| Crystal | Symmetry | Method | Result |
|---|---|---|---|
| MgNiRh4Al2 | P4/mmm, #123 | DFT-r2SCAN | Vzz at the Mg nucleus -0.07 ×10²¹ V/m²; quadrupole asymmetry parameter for magnesium 0.00; magnitude of e²qQ/h at the Mg site 0.359 MHz; frequency of the uppermost Mg NQR line 0.108 MHz; Vzz at the Ni nucleus 1.45 ×10²¹ V/m²; quadrupole asymmetry parameter for nickel 0.00 |
| Tb3Si2S8I | C2/c, #15 | DFT-r2SCAN | ΔEf -1.63 eV atom⁻¹ |